Calculated properties

crystal	space group	case	theory	remark	result
La- and Ta-codoped o-Hf0.5Zr0.5O2 (Pca2₁), La at 6.25% and Ta at 6.25% of the cation sublattice	-	σ = 0, Hf14Zr14La2Ta2O64 SQS (one configuration), homogeneous P reversal through Pbcm, O anions traversing the metal planes	LDA	the same calculation in r2SCAN+rVV10 missed its lab check; real films switch at far lower fields	intrinsic coercive field from the path's steepest slope (forward) 17.1 MV/cm; intrinsic coercive field from the path's steepest slope (backward) 16.3 MV/cm
baddeleyite-type HfO2	-	As substituting for Hf, μ_tot(q = 0) = 1 μB, μ_tot(q = -1) = 0 μB	HSE06	one charge is never the lowest (negative U); such barriers missed their lab check, and real ones can be far lower	classical capture barrier from the configuration-coordinate curves (electron capture at charge 0) 1.25 eV; Marcus capture barrier (electron capture at charge 0) 1.68 eV
MgO	-	native O interstitial, charge +1, spin 1/2, about C2h symmetry, nucleus: O with 6 Mg at 2.10 to 2.13 Å, 2.58 Å from the atom with the most spin, mean of 4 alike	HSE06	-	net p spin on the atom (in its PAW sphere) 0.030 electrons
pristine NiAl(110)	-	surface Al atom (bonded to 6 Ni and 4 Al, and to Cl of the adsorbate; 0.1 Å above the adsorbate-free surface's top heavy atom) beside intact adsorbed MoOCl4, surface coverage 1.08 nm⁻²	r²SCAN on r²SCAN+rVV10 geometries	may be in another magnetic state; at best metastable, as a reacted form is lower	Bader charge of Al (ground state) 1.76 e; Bader charge of Al (with the core hole, counting its charge) 0.35 e
anatase-phase TiO2 with 1 Al substituted for Ti and 1 Li inserted interstitially in a cell of 16 formula units	-	lowest-energy configuration found, zero stress, space group C2	LDA	not checked against measurements	calculated band gap 2.10 eV
hydroxylated m-ZrO2(-111), bridging OH coverage 4.5 nm⁻²	-	H2O adsorbed on a full inhibitor layer of acetylacetone (enol) (bound by Hacac + OH* → C5H7O2* + H2O; 3.0 per nm²), 1.33 nm² of surface per supercell	r²SCAN+rVV10	-	change in the cell's dipole moment on adsorption (positive if its positive end points outward) 0.07 e Å; zero-point correction to the adsorption energy 0.13 eV; harmonic entropy of adsorption (250 °C, 1 bar) -157 J/(mol K)
reaction NbF5(g) + Si2H6(g) → Nb(SiH3)F4(g) + SiH3F(g)	-	-	transition-state theory with Eckart tunneling on r²SCAN-D4//ωB97X-D3(BJ)	not checked against measurements; part of the path wasn't followed, so the barrier may be higher	log10 of the rate constant in cm³ molecule⁻¹ s⁻¹ (100 °C, high-pressure limit) -27.6; log10 of the rate constant in cm³ molecule⁻¹ s⁻¹ (200 °C, high-pressure limit) -24.8; log10 of the rate constant in cm³ molecule⁻¹ s⁻¹ (300 °C, high-pressure limit) -23.0; log10 of the rate constant in cm³ molecule⁻¹ s⁻¹ (400 °C, high-pressure limit) -21.7
CH3C(O)CHO* on Cu(111)	-	-	optB88-vdW//rev-vdW-DF2	the same calculation in rev-vdW-DF2 missed its lab check	adsorption energy (negative if bound) -1.17 eV; formation energy (against CH4(g), H2O(g) and H2(g)) 3.70 eV
the reaction CH3OH* → CH3* + OH* on Rh(111) precovered with 6.0 Cl per nm²	-	1.01 nm² cell	harmonic transition-state theory on RPBE//rev-vdW-DF2	-	log10 of the forward rate constant in s⁻¹ (200 °C) -8.8; log10 of the forward rate constant in s⁻¹ (300 °C) -5.2; log10 of the forward rate constant in s⁻¹ (400 °C) -2.6; log10 of the backward rate constant in s⁻¹ (300 °C, per site at unit coverages) -1.9; log10 of the reaction probability per collision from the gas (300 °C, if the layer doesn't block it) -22.4
β-Si3N4(0001) with 6.0 NH2 and 6.0 NH per nm²	-	band of the antisymmetric deformation of CH3 bonded to Si (4 modes per cell) at the reacting site after the step N-H* + SiMe2(NMe2)2 → N-SiMe2(NMe2)* + HNMe2, 1.5 nm² cell	r²SCAN+rVV10	not checked against measurements; the product may have lower forms	infrared intensity (per cell, field normal to the surface) 4.2 km/mol
CuAl2	I4/mcm	Zn migration by the vacancy mechanism, on Al's site, paired with a vacancy of Al	optB86b-vdW on r²SCAN geometries	the same calculation in r2SCAN missed its lab check	activation energy of diffusion at a fixed vacancy concentration 0.50 eV
electron-impact dissociative attachment of IrF(CO)3 gas forming Ir(CO)3 and F⁻	-	-	ωB97M-V//ωB97X-D3(BJ)	not checked against measurements	thermochemical threshold energy at 0 K 1.39 eV
Ru(0001), with a quarter layer of O in hcp hollows (2×2)	-	reaction H2 → H* + H* (with one H going to the surface's O), 1.01 nm² cell, gas at 10 Pa	transition-state theory on rev-vdW-DF2//r²SCAN+rVV10	r2SCAN+rVV10 missed its lab check on barriers; the product can fall back, so it assumes a further step that takes 1 s; with estimated vibrations	log10 of the net rate per site in s⁻¹, ignoring competing reactions (150 °C) -6.9; log10 of the net rate per site in s⁻¹, ignoring competing reactions (250 °C) -7.6; log10 of the net rate per site in s⁻¹, ignoring competing reactions (350 °C) -8.1; log10 of the net rate per site in s⁻¹, ignoring competing reactions (450 °C) -8.5
an antiparallel bilayer of SnS2 in AbC CbA stacking	-	at +4% biaxial strain, sites lettered from the bottom, anions in capitals	r²SCAN+rVV10	not checked against measurements	energy relative to AbC AcB stacking 90.03 meV per unit cell; interlayer spacing between the facing atomic planes 3.830 Å
TiN(111)/Hf0.5Zr0.5O2/TiN(111) heterostructure with an orthorhombic Hf0.5Zr0.5O2 layer	-	O atom (bonded to 2 Hf at 1.99 to 2.10 Å and 1 Zr at 2.13 Å; 3.6 Å into the orthorhombic Hf0.5Zr0.5O2 from the electrode's outer plane that the polarization points away from) in a stack	r²SCAN	one small model of the interface; the stack's own moments are left out	Bader charge of O (ground state) -1.36 e; gain of electrons on the atom with a core hole (in the bands within about 1 eV of the Fermi level) 0.00
L10 CuAu	P4/mmm, tetragonal	(100) surface orientation, [010] transport direction, no grain boundaries, purely diffuse surface scattering	RPBE + a Boltzmann size-effect model	not checked against measurements; its bulk resistivity comes from a calculation that missed its lab check; the lattice has imaginary phonons at 295 K in one or more functionals	square-wire resistivity at 295 K (5 nm wide) 17.2 μΩ cm; square-wire resistivity at 295 K (10 nm wide) 10.8 μΩ cm; square-wire resistivity at 295 K (20 nm wide) 7.31 μΩ cm
NbCl5 adsorbed on a bare anatase TiO2(101) slab	-	molecularly adsorbed at 0.86 per nm²	RPBE-D3//r²SCAN+rVV10	not checked against measurements; at best metastable, as a reacted form is lower in r2SCAN+rVV10	adsorption energy (negative if bound) -1.56 eV
rhombohedral Li8Pb3	R-3m, rhombohedral	r2SCAN lattice parameters and atomic positions	r²SCAN	-	mean Fermi velocity 8.08 ×10⁵ m/s
pair of neutral Cl and Te atoms in vacuum	-	lowest-lying state found, central collision (b = 0), energy in the centre-of-mass frame	scalar-relativistic MP2	not checked against measurements	distance of closest approach (at 1000 eV) 0.590 Å
bare Mo(110)	-	reaction C2H5O* + H2O → EtOH + OH* at a full inhibitor layer of ethanol (bound by EtOH → C2H5O* + ½ H2; 5.9 per nm²), 1.54 nm² cell	rev-vdW-DF2//r²SCAN+rVV10	r2SCAN+rVV10 missed its lab check on layers' densities and losses; the reference surface relaxed to a lower form	reaction energy (from the separated reactants to the adsorbed products) -0.55 eV; reaction energy (from the separated reactants to the separated products) 0.22 eV; reaction energy (from the separated reactants to the separated products, with the surface annealed) 0.04 eV; desorption energy of the gaseous product 0.77 eV
zinc-blende Ge0.5Si0.5	-	Pt substituting for Ge, ordered approximant, 1×10²⁶ neutral defects/m³	PBEsol (partly with r²SCAN force constants) + T-matrix and Boltzmann transport	the same calculation in r2SCAN missed its lab check; rough, as its electronic state depends on the k-points; the real, disordered material conducts heat much less well; rough, as an atom is too loosely held to be harmonic; the force constants are rough	mean phonon-defect scattering rate (0.5 THz) 35 ns⁻¹; mean phonon-defect scattering rate (1 THz) 57 ns⁻¹; mean phonon-defect scattering rate (1.5 THz) 33 ns⁻¹; mean phonon-defect scattering rate (2 THz) 110 ns⁻¹; mean phonon-defect scattering rate (3 THz) 90 ns⁻¹; mean phonon-defect scattering rate (4 THz) 69 ns⁻¹
N dangling bond with three Ga back bonds close to the interface of Al2SiO5 on (0001) GaN	-	1.1 Å into the GaN from interface 2, the N face, (000-1), of GaN against Al2SiO5, total charge 0, reaction: N• + H2 → N-H + H	HSE06	one path at one site in one model; the released atom ends up bonded, not free; not checked against measurements	energy of the final state relative to the neutral dangling bond alone and H2 in the gas -0.22 eV; reaction energy from separated reactants to separated products -0.32 eV
a-SiO2 (4.1 OH/nm²)	-	reaction O-H* + Ru(acac)3 → O-Ru(acac)2* + Hacac (Ru(acac)3 = tris(acetylacetonato)ruthenium) at a full inhibitor layer of bis(dimethylamino)dimethylsilane (bound by SiMe2(NMe2)2 + H* → SiC4H12N* + C2H7N; 2.1 per nm²), less one molecule per cell,, 1.45 nm² of surface per supercell	optB88-vdW//r²SCAN+rVV10	not checked against measurements; one patch of a glass that a learned potential made; the reference layer relaxed to a lower form; the slab has a lower form	transition-state energy (relative to the separated reactants) -0.43 eV; activation barrier (from the adsorbed state) 1.27 eV; reaction energy (from the separated reactants to the adsorbed products) -0.92 eV; reaction energy (from the separated reactants to the separated products) 0.35 eV
a-Al2O3 (7.2 OH/nm²)	-	reaction O-H* + Hf(NMe2)4 → O-Hf(NMe2)3* + HNMe2 (Hf(NMe2)4 = tetrakis(dimethylamido)hafnium) at a full inhibitor layer of butylphosphonic acid (bound by BuPO3H2 + OH* → PC4H10O3* + H2O; 5.4 per nm²), less one molecule per cell,, 1.11 nm² of surface per supercell	rev-vdW-DF2//r²SCAN+rVV10	not checked against measurements; from a constrained structure, not a true saddle; one patch of a glass that a learned potential made; the reference layer relaxed to a lower form; the slab has a lower form	transition-state energy (relative to the separated reactants) 5.43 eV; activation barrier (from the adsorbed state) 6.22 eV
O-deficient t-ZrO2 (P42/nmc) with 3.12% of O sites vacant and uncompensated	-	variable-cell relaxation to zero stress, Zr32O62 supercell	PBEsol	not checked against measurements	mean optical permittivity 6.18
reactant complex of the gas-phase oxidative addition Mo(CH2CHCH2)Cp(CO) + H2O → MoH(CH2CHCH2)Cp(OH)(CO)	-	in the singlet electronic state	ωB97M-V//ωB97X-D3(BJ)	not checked against measurements	enthalpy at 298 K relative to the separated reactants -74.1 kJ/mol
attack of HF(aq) that breaks the Si–N bond of Si(NH2)3-NHSi(OH)3 (a cluster representing silicon nitride)	-	associative attack at 1 molar etchant, with 3 more water molecules included explicitly	ωB97M-V/SMD//B3LYP-D4	this method missed its lab check	Gibbs energy of the third intermediate relative to the separated reactants (adduct, 25 °C) -17.2 kJ/mol; Gibbs energy of the fourth transition state relative to the separated reactants (Si-N breaks, 25 °C) -14.5 kJ/mol; Gibbs energy of the product complex relative to the separated reactants (25 °C) -92.3 kJ/mol
Si dangling bond back-bonded to three O atoms near the SiO2/Si(111) interface	-	4.8 Å into the amorphous SiO2 from interface 2, total charge 0, reaction: Si• + H2 → Si-H + H	r²SCAN	one path at one site in one model; only H's modes are counted; the same calculation in HSE06 missed its lab check	zero-point correction to the forward barrier (with hydrogen) -0.131 eV; zero-point correction to the forward barrier (with deuterium) -0.093 eV; zero-point correction to the reverse barrier (with hydrogen) -0.045 eV; zero-point correction to the reverse barrier (with deuterium) -0.032 eV; zero-point correction to the reaction energy (with hydrogen) -0.086 eV; zero-point correction to the reaction energy (with deuterium) -0.061 eV
pair of neutral Si and V atoms in vacuum	-	interaction energy as a fraction of the bare internuclear repulsion, lowest state identified	scalar-relativistic r²SCAN	not checked against measurements; r2SCAN's free V atom has a configuration that isn't the lowest in CCSD(T)	screening function (1.4 Å apart) 0.00284; screening function (1.5 Å apart) 0.00169; screening function (1.6 Å apart) 0.000843; screening function (1.8 Å apart) -0.000233; screening function (2 Å apart) -0.000765
RhAl(110) slab with one P atom substituted at the Al site 2.2 Å below its Al/Rh-terminated surface	-	-	rev-vdW-DF2	this method missed its lab check on pure metals	substitution energy (P taken from gaseous PH3 minus 3/2 H2, Al returned to solid Al) 1.17 eV; segregation energy (from the like site 4.3 Å deep, negative if this site is favored) -0.58 eV
clean surface of InGaZnO4 in the amorphous phase	-	C atom (bonded to H and 2 C; one of 3 alike) of intact adsorbed pyridine, surface coverage 0.86 nm⁻²	PBEsol ΔSCF on r²SCAN+rVV10 geometries	its lab check passed, but had no case like this; one small patch, and a learned potential made the glass	core-level C 1s binding energy (from the vacuum level of the adsorbate-free surface, calibrated to one measured line) 291.45 eV
pair of neutral In and Hg atoms in vacuum	-	lowest-lying state found, central collision (b = 0), energy in the centre-of-mass frame	scalar-relativistic MP2	not checked against measurements	distance of closest approach (at 1 eV) 2.273 Å; distance of closest approach (at 3 eV) 2.078 Å; distance of closest approach (at 10 eV) 1.818 Å; distance of closest approach (at 30 eV) 1.566 Å; distance of closest approach (at 100 eV) 1.283 Å; distance of closest approach (at 300 eV) 1.023 Å